Calculated properties

1. MoTa2 (P-3m1): LDA (remark: doubtful: it includes the strain energy of another functional's geometry) ΔE_f -0.1 eV/atom
2. TiZrHf2N2 (Amm2), neutral missing Hf atom, periodic cell with 24 atoms: r²SCAN DOS within ~0.4 eV of E_F 0.529 states/eV per atom
3. low quartz (silica), Li on the Si site, with 8.33% lithium: GW (G0W0@r2SCAN) calculated maximum gap around the Fermi energy 4.723 eV, calculated occupied-unoccupied gap 2.155 eV; vs measured: undoped SiO2 (quartz, P3121): band gap 9.0 eV (approximate)
4. CuTaGe2 (P4/nmm), neutral missing Ge atom (next to 4 Cu and 4 Ta), 32 atoms per supercell, pure elements as reference: r²SCAN formation energy E_f 1.6 eV